Computed values

r2SCAN+rVV10 gives the reaction Mo(CO)6 → Mo(CO)5* + CO* at a full inhibitor layer of 1,3-dimethylimidazol-2-ylidene (bound by IMe → C5H7N2* + ½ H2; 3.4 per nm²) on bare TiN(100) slab (1.78 nm² cell) (remark: an unconfirmed saddle; its electronic state is in doubt) a r‡(Mo–C) for the reacting atoms of 3.07 Å, a r‡(Mo–Ti) for the reacting atoms of 6.36 Å and a r‡(C–Ti) for the reacting atoms of 3.39 Å.